Ba$_{4}$N$_{2}$FBr (R$\bar{3}$m)
functional: r2SCAN
m$_{h}$* (harmonic average over directions): 2.619 m_0